Computed values

Task: estimate the r2SCAN result for the Co-Au-Ag-In compound CoAuAgIn₂ (space group P3m1).
Answer: DOS near E_F (about ±0.2 eV) 0.431 states/eV per atom, spin polarisation in the vicinity of the Fermi level -22.92 % and maximum atom-resolved spin moment 1.698 Bohr magnetons